DFT results

ordered Si2.5Ge0.5N4 (space group #9), (001) plane strained biaxially by +1%
functional: DFT-PBEsol
E_strain: 2.924 meV/atom
average in-plane stress (tensile positive): 4.460 GPa

TiMoSSe3 (space group #156), at the lattice parameters of WMoSSe3
functional: PBE+D3(BJ)
remark: doubtful
density of states within about 0.2 eV of the Fermi energy: 0.280 states/eV per atom

Pd2RuNiGe2 (space group #187), pressure: 5 GPa
functional: DFT-PBEsol
mean atomic volume: 13 Å3/atom

Zr2WTiSi4 (space group #6), -2.4% uniaxial strain parallel to [100]
functional: DFT-r2SCAN
mean atomic volume: 16 Å3/atom

ordered Ge0.75Si0.25 (space group #115), (100) plane strained biaxially by -2%
functional: PET-MAD-S 1.6 (machine-learned potential)
lowest ω_opt(Γ) (< 0 if imaginary): 91.33 cm^-1

TaMoS2Se2 (space group #156), (0001) plane strained biaxially by -1.5%
functional: PBE+D3(BJ)
mean atomic volume: 19 Å3/atom

ordered Cd0.75Hg0.25Se0.75Te0.25 (space group #156)
functional: PBEsol+D3(BJ)
mean atomic volume: 29 Å3/atom

CsCl-type RuZr, at the lattice parameters of CuZr
functional: PET-OMat-S (machine-learned potential)
polycrystalline P-wave velocity: 5.656 km/s
speed of sound (shear waves, polycrystal): 2.992 km/s
θD from elastic constants: 384.2 K

Li7TaO6 (space group #146), -1.5% uniaxial strain parallel to [1-100]
functional: DFT-PBEsol
mean atomic volume: 9 Å3/atom

iron(III) antimonate (FeSbO4) (space group #22), (100) plane strained biaxially by +2.4%
functional: DFT-PBE
max. atomic spin moment ms: 3.618 μB
E_strain: 12.83 meV/atom
average in-plane stress (tensile positive): 6.370 GPa

Pb2AlNbO6 (space group Pmm2), +1.5% biaxial strain in the (001) plane
functional: HSE06@PBE
calculated band gap: 2.6 eV

MgIn (space group #221)
functional: DFT-PBEsol
remark: without LO-TO splitting
top zone-centre optical mode: 176 cm^-1